Task: estimate the r²SCAN result for vacancy-mediated Rh diffusion in TiAlN2 (I4_1/amd, No. 141) (ordered compound, not a random alloy, X_N–V_N pair (X = migrating atom)).
Answer: QTAIM (Bader) net atomic charge of Rh at the saddle point -1.86 e, transition-state rhodium magnetic moment 0 μB, relaxation volume at the saddle point 21.0 Å3, nearest rhodium-nitrogen distance at the transition state 2.07 Å, nearest rhodium-titanium distance at the transition state 2.21 Å and nearest rhodium-aluminum distance at the transition state 2.21 Å

Q: What does r²SCAN give for diffusion of interstitial Rh in NbB2 (P6/mmm, No. 191)?
A: The QTAIM (Bader) net atomic charge of Rh at the saddle point is -0.68 e, the transition-state rhodium magnetic moment is 0 μB, the relaxation volume at the saddle point is 24.8 Å3, the nearest rhodium-boron distance at the transition state is 2.09 Å and the nearest rhodium-niobium distance at the transition state is 2.12 Å.